DFT results

| Compound | Space group | System | Functional | Result |
|---|---|---|---|---|
| weberite-type calcium pyroantimonate | - | temperature: 300 | Boltzmann equation in PET-MAD, on a structure that the potential relaxed and DFT didn't | orientationally averaged κph at room temperature from the BTE with MLIP force constants 4.82 W/m·K; lattice thermal conductivity along the most conductive direction at room temperature from the Boltzmann transport equation with a machine-learned potential 5.13 W/m·K; smallest eigenvalue of κ_lat (ML potential, phonon BTE, T = 300 K) 4.44 W/m·K; highest-to-lowest directional ratio of lattice thermal conductivity κl at room temperature obtained by solving the BTE with a machine learning potential (MLP) 1.16; average isotopically pure lattice thermal conductivity at room temperature (BTE, machine-learning potential) 4.84 W/m·K; mean frequency-normalised phonon linewidth at room temperature from MLIP-based Boltzmann transport 2.69 % |
| RuZr₃ | I-42m | spin-orbit: if heavy | r2SCAN meta-GGA | electron-phonon-coupling-weighted log-average phonon energy 9.6 meV; defect-free London length λL calculated with r2SCAN, including the spin-orbit correction if any 167 nm; ξ0 (clean limit, r2SCAN + any SOC correction) 8 nm; r2SCAN Fermi-surface spread of the superconducting gap Δk, including any spin-orbit correction 17 %; λ⟨ω²⟩ (r2SCAN, with any SOC correction) 200 meV² |